Computed values

1. gas-phase dissociation GaBr3(OMe2) → GaBr3 + Me2O: CCSD(T)//ωB97X-D3(BJ) (remark: not checked against measurements) bond dissociation energy D_0 1.04 eV